Computed values

* CsCl3 [R-3m]: AFQMC cohesive energy of the solid 2.421 eV atom⁻¹
* rock-salt strontium oxide [Fm-3m]: AFQMC cohesive energy of the solid 5.219 eV atom⁻¹ [observed: cohesive energy 5.2 eV per atom (atomization enthalpy at 298 K, from measured heats, thermochemical cycle)]
* MgPbF6 [R-3]: AFQMC cohesive energy of the solid 4.019 eV atom⁻¹
* InAl3As3Sb [P3m1]: AFQMC cohesive energy of the solid 3.572 eV atom⁻¹
* gamma-H4NI: AFQMC cohesive energy of the solid 3.097 eV atom⁻¹
* NaAgC2 [P-6m2]: AFQMC cohesive energy of the solid 4.363 eV atom⁻¹
* gallium phosphide: AFQMC cohesive energy of the solid 3.761 eV atom⁻¹ [observed: cohesive energy 3.56 eV per atom]
* PbGeS2 [Amm2]: AFQMC cohesive energy of the solid 3.690 eV atom⁻¹
* RbSrCO3F [P-6m2]: AFQMC cohesive energy of the solid 5.331 eV atom⁻¹
* lithium zinc arsenide [Cmc21]: AFQMC cohesive energy of the solid 2.496 eV atom⁻¹
* aluminum nitride: AFQMC cohesive energy of the solid 5.853 eV atom⁻¹ [observed: cohesive energy 5.835 eV per atom (wurtzite)]
* Ga2AlPAs2 [Cm]: AFQMC cohesive energy of the solid 3.686 eV atom⁻¹
* AlBP2 [P-4m2]: AFQMC cohesive energy of the solid 4.547 eV atom⁻¹
* LiHClBr [Cm]: AFQMC cohesive energy of the solid 2.859 eV atom⁻¹
* ordered NaCaAs0.5P0.5 [P-4m2]: AFQMC cohesive energy of the solid 3.007 eV atom⁻¹
* TeSO6 [R-3]: AFQMC cohesive energy of the solid 3.298 eV atom⁻¹